First-principles data

Q: What does DFT-HSE06 give for an In dopant on a Bi site in BaPd4Bi2 (space group P42/mnm, No. 136) (on 1 of 8 sublattice sites)?
A: The substitution energy is -0.12 eV.

Q: What does PET-OMat-S+D3(BJ) (machine-learned potential) give for a Nb dopant on a Re site in SrReF6 (space group R-3, No. 148) (on 1 of 4 sublattice sites) (remark: doubtful: it relaxed to a cell whose proportions differ from the given one's by over 8%)?
A: The substitution energy is -4.31 eV.

Q: What does DFT-r2SCAN give for a Li dopant on an Al site in CsCl-type ruthenium aluminide (on 1 of 16 sublattice sites)?
A: The substitution energy is 2.70 eV.

Q: What does DFT-r2SCAN give for a Bi dopant on a Sn site (next to 2 Ag and 5 Au) in Au7AgIn6Sn2 (space group Pmm2, No. 25) (on 1 of 4 sublattice sites) (remark: doubtful)?
A: The substitution energy is 0.26 eV.

Task: estimate the r2SCAN+SOC result for a Pb dopant on a Sn site in Pd9Sn2Bi (space group P4/mmm, No. 123) (on 1 of 4 sublattice sites) (remark: doubtful: it includes the strain energy of another functional's geometry).
Answer: substitution energy 0.82 eV

Q: What does PET-MAD-S 1.6 (machine-learned potential) give for Ge substituting for Al in NbRu2Al (space group Fm-3m) (1 in 8)?
A: The substitution energy is 1.12 eV.

Q: What does DFT-HSE06 give for an Al dopant on a Sn site (site 2 of 3) in ordered Sn0.3Ge0.1Si0.6 (space group R3m, No. 160) (on 1 of 12 sublattice sites)?
A: The substitution energy is -0.03 eV.

Q: What does SevenNet-l3i5 (machine-learned potential) give for a Pb dopant on an Ag site in BeAg2SnTe4 (space group I-42m, No. 121) (on 1 of 8 sublattice sites)?
A: The substitution energy is -0.14 eV.